Computed values

ωB97M-V//r2SCAN+rVV10 run on amorphous SiO2 with 4.1×10¹⁴ OH/cm², reaction O-H* + Hf(NMe2)4 → O-Hf(NMe2)3* + HNMe2 (Hf(NMe2)4 = tetrakis(dimethylamido)hafnium) at a full inhibitor layer of trimethoxy(propyl)silane (bound by Si(nPr)(OMe)3 + H* → SiC5H13O2* + CH4O; 2.8 per nm²), less one molecule per cell,, 1.45 nm² cell (remark: not checked against measurements; one patch of a glass that a learned potential made; the slab has a lower form) finished: E_TS relative to the separated reactants = -0.84 eV, transition-state energy relative to the adsorbed state = 0.14 eV, reaction energy before product desorption, relative to the separated reactants = -2.18 eV, ΔE_r for non-interacting reactants going to non-interacting products = -1.31 eV
HSE06 run on H interstitial near the nitrided SiO2/4H-SiC interface on the polar (0001) and (000-1) faces, 1.1 Å into the amorphous SiO2 from interface 1, the Si face, (0001), of 4H-SiC against nitrided SiO2, bonded to 1 C at charge +2, bonded to 1 Si at charge -1 (remark: one site in one model; shallow levels aren't counted) finished: stable charge state in the p-type limit (E_F at the top of the 4H-SiC valence band) = 1 e, q(E_F = E_C), 4H-SiC = -1 e
HSE06+rVV10 on r2SCAN+rVV10 geometries run on one cobalt atom on a suspended hexagonal BN single layer containing a double vacancy, where it lands, in a periodic sheet of 70 atoms finished: highest occupied eigenvalue aligned to the electrostatic vacuum potential on the atom's side = -6.12 eV, absolute LUMO level on the vacuum scale, atom side = -3.29 eV
ωB97M-V//ωB97X-D3(BJ) run on gas-phase dissociative ionization e⁻ + BMeF → BF⁺ + CH3 + 2 e⁻ (remark: not checked against measurements) finished: thermodynamic energy threshold E_thr at 0 K = 13.13 eV
ωB97M-V/C-PCM//B3LYP-D4 run on process HF + Ti(OH)3(OSi(OH)3) → SiF(OH)3 + Ti(OH)4 in the aqueous phase, undissociated molecules at 1 mol/L in pure water, no explicit solvent (remark: checked against only a few measurements) finished: reaction free energy at 25 °C = -29.3 kJ mol⁻¹
RPBE//rev-vdW-DF2 run on Cu(P(CH3)3) adsorbed on Al-terminated θ-CuAl2(001) precovered with 10.9 Al per nm², 1.46 nm² cell (remark: the same calculation in rev-vdW-DF2 missed its lab check on clean surfaces) finished: formation energy relative to Cu(s), CH4(g), PH3(g) and H2(g) = 0.73 eV, E_ads − E_ads(clean surface), positive if weaker = -0.12 eV
r2SCAN+rVV10 run on vacuum-separated ZrO2 (100) slab containing 6 cation planes and constructed from the non-centrosymmetric orthorhombic structure (space group Pca2_1), polar axis c, at +3% biaxial strain, bare (remark: not checked against measurements; it may have no barrier to the lower form; only metastable) finished: ⟨d_M–O⟩ for μ_2-O at the lower-E_vac surface = 1.98 Å, ⟨q_Bader⟩ of O bound to 2 cations at the lower-E_vac surface = -1.22 e, ⟨d_M–O⟩ for μ_3-O at the lower-E_vac surface = 2.16 Å, ⟨q_Bader⟩ of O bound to 3 cations at the lower-E_vac surface = -1.36 e
r2SCAN run on Ta (Im-3m), in biaxial tension in (100), equal strains in the plane, free along its normal finished: lowest normal-mode frequency of a small supercell at biaxial strain ε = 3.5% (centre-of-mass translations omitted, negative for an unstable mode) = 1.45 THz